Formula & Case & Theory & Remark & Shortest bond length Al-Ni [Å] & Longest bond length Al-Ni [Å] & Shortest bond length Al-Al [Å] & Longest bond length Al-Al [Å] & Bond length Al-O (to the adsorbate) [Å] & Bond length Al-C (to the adsorbate) [Å] \\
\hline
clean NiAl(110) slab & surface Al atom (bonded to 6 Ni and 4 Al, and to O and C of the adsorbate; 0.1 Å above the adsorbate-free surface's top heavy atom) beside reacted Cr(CO)6 (split into C5CrO5 (on Al and Ni) and CO (on Ni)), surface coverage 1.08 nm⁻² & r2SCAN+rVV10 & other products may be lower & 2.46 & 2.80 & 2.86 & 2.99 & 1.83 & 2.09 \\